DFT results

## Al$_2$O$_3$-covered, arsenic-terminated In$_{0.5}$Ga$_{0.5}$As(001), As dangling bond (backed by one As, one Ga and one In) with S in place of the As (charge 0; 1.3 Å into the In0.5Ga0.5As from the interface; nearest its centre are S at 0.0 Å, As at 2.4 Å and Ga at 2.5 Å) in a stack
PBEsol on HSE06 geometries results
remark: atoms' shifts narrowly missed their lab check; one small model of the interface; the alloy is an ordered stand-in
defect-induced initial-state ΔE$_B$(As 3d) for one atom at a distance of 2.4 Å from the defect center: 0.32 eV
defect-induced initial-state ΔE$_B$(Ga 2p) for one atom at a distance of 2.5 Å from the defect center: 0.03 eV
defect-induced initial-state ΔE$_B$(In 3d) for one atom at a distance of 2.5 Å from the defect center: 0.06 eV
defect-induced initial-state ΔE$_B$(As 3d) for one atom at a distance of 3.6 Å from the defect center: 0.01 eV
defect-induced initial-state ΔE$_B$(In 3d) for one atom at a distance of 3.8 Å from the defect center: 0.02 eV
defect-induced initial-state ΔE$_B$(As 3d) for one atom at a distance of 3.9 Å from the defect center: 0.00 eV